Calculated properties

| formula | method | remark | harmonic free energy of adsorption at 10 Pa and 200 °C [eV] | harmonic free energy of adsorption at 10 Pa and 300 °C [eV] | harmonic free energy of adsorption at 10 Pa and 400 °C [eV] |
|---|---|---|---|---|---|
| CH<sub>2</sub>NH on Al/Rh-terminated RhAl(110) | r2SCAN+rVV10//rev-vdW-DF2 | the same calculation in rev-vdW-DF2 missed its lab check on binding energies | -0.19 | 0.08 | 0.35 |